DFT results

crystal	symmetry	case	method	calculated band gap E$_{g}$ [eV]
MgAs$_{2}$O$_{6}$	P$\bar{3}$1m, no. 162	[11$\bar{2}$0] axis strained uniaxially by -1.6%	rMGGAC	4.72